r²SCAN predicts that DyTaN2S [P3m1, No. 156] (remark: 4f moments left out) has a magnetic moment of 0.00 μB/atom.